O-vacancy defect near the interface of an amorphous La<sub>2</sub>O<sub>3</sub> film on amorphous HfO<sub>2</sub> (distance to interface 1 = 2.3 Å, in a-HfO<sub>2</sub>, Hf coordination number 3) was studied in HISS (remark: one site in one model; the same calculation in HSE06 missed its lab check), where its transition level above valence band of amorphous La2O3 (+1/0) equals 4.12 eV.
Within hybrid DFT (HSE06), oxygen vacancy with incorporated hydrogen near the interface between amorphous La<sub>2</sub>O<sub>3</sub> and the amorphous SiO<sub>2</sub> beneath it (at a depth of 0.3 Å in amorphous SiO<sub>2</sub> from interface 1) (remark: one site in one model; a metastable level; this method missed its lab check) is found to have a transition level above valence band of amorphous La2O3 (+1/0) of 4.45 eV.